Computed values

At the r2SCAN level, the (010) surface of FrAgS [Cmcm] (13.7 Å film) shows a γ_surf of 0.3 J m⁻². At the PBEsol level, the (010) surface of AgHgSI [P212121] (11.3 Å film) shows a γ_surf of 0.1 J m⁻². At the AM05 level, a (112̄0) slab of ordered Mg₀.₂₅Hg₀.₅Zn₀.₂₅S [R3m] (8.0 Å thick layer) (remark: doubtful: it includes the strain energy of another functional's geometry) shows a γ_surf of 0.3 J m⁻². According to HSE06, a (101̄0) slab of Mg₄Pt₂PdAu [R3̄m] (6.5 Å thick layer) (remark: doubtful: it includes the strain energy of another functional's geometry) has a γ_surf of 1.3 J m⁻². At the r²SCAN+SOC level, a (001) slab of PtBiS [P2₁3] (12.6 Å thick layer) (remark: doubtful: it includes the strain energy of another functional's geometry) shows a γ_surf of 0.4 J m⁻². According to MACE-MPA-0 (machine-learned potential), the (110) surface of MgZr2Ti [P4/mmm] (8.5 Å film) has a γ_surf of 1.3 J m⁻². At the MACE-MPA-0 (machine-learned potential) level, the (110) surface of SrCaSi [F-43m] (12.9 Å film) shows a γ_surf of 0.6 J m⁻². At the r2SCAN level, a (101̄0) slab of cobalt(II) antimonate [P3̄1m] (9.0 Å thick layer) (remark: not the ground state) shows a γ_surf of 2.3 J m⁻². At the MACE-MPA-0 (machine-learned potential) level, a (100) slab of IrCo₂Pt [P4/nmm] (3.7 Å thick layer) shows a γ_surf of 2.3 J m⁻². According to PET-MAD-S 1.6 (machine-learned potential), the (100) surface of In2PAs [Pmn21] (10.6 Å film) has a γ_surf of 0.6 J m⁻². According to PBEsol, a (112̄0) slab of BaCdOPo [P6₃mc] (8.9 Å thick layer) has a γ_surf of 0.3 J m⁻². At the PBEsol level, the (110) surface of Hf3MnIr2 [P4/mmm] (4.6 Å film) shows a γ_surf of 2.0 J m⁻². At the HSE06 level, a (112̄0) slab of Cd₂In₂O₅ [R3m] (5.3 Å thick layer) shows a γ_surf of 0.9 J m⁻². According to r2SCAN, a (100) slab of TiTaSb [I4/mmm] (8.0 Å thick layer) has a γ_surf of 1.7 J m⁻². According to PBEsol, a (112̄0) slab of Hf₂ZnC [R3̄m] (6.5 Å thick layer) has a γ_surf of 2.5 J m⁻². According to HSE12s, a (311) slab of Sc₃Ga [Pm3̄m] (7.8 Å thick layer) (remark: doubtful: it includes the strain energy of another functional's geometry) has a γ_surf of 1.3 J m⁻². At the r2SCAN level, a (110) slab of Al₂SiTe [I4̄2d] (10.5 Å thick layer) shows a γ_surf of 0.7 J m⁻². According to r2SCAN, a (112̄0) slab of ordered SnS₀.₂Te₀.₈ [R3̄m] (6.6 Å thick layer) (remark: doubtful: it includes the strain energy of another functional's geometry) has a γ_surf of 0.3 J m⁻². At the HISS level, a (101̄1) slab of Ta₅Nb₂Ni₆ [R3̄m] (8.3 Å thick layer) (remark: doubtful: it includes the strain energy of another functional's geometry) shows a γ_surf of 3.0 J m⁻². At the r2SCAN level, a (100) slab of BaAlSiF [P4/nmm] (12.6 Å thick layer) shows a γ_surf of 0.7 J m⁻². At the HSE06 level, the (100) surface of NbNi2 [Cmcm] (7.8 Å film) (remark: doubtful: it includes the strain energy of another functional's geometry) shows a γ_surf of 2.6 J m⁻². At the HSE06 level, a (101̄0) slab of La₃RhPt₂Sn₃ [P6̄2m] (19.7 Å thick layer) (remark: doubtful: it includes the strain energy of another functional's geometry) shows a γ_surf of 1.2 J m⁻². At the PET-OMat-S (machine-learned potential) level, the (100) surface of HfZrNb2Sn2 [I4mm] (6.0 Å film) shows a γ_surf of 1.7 J m⁻². According to BEEF-vdW, a (101̄1) slab of HfNi₆Ge₆ [P6/mmm] (7.6 Å thick layer) (remark: doubtful: it includes the strain energy of another functional's geometry) has a γ_surf of 1.2 J m⁻².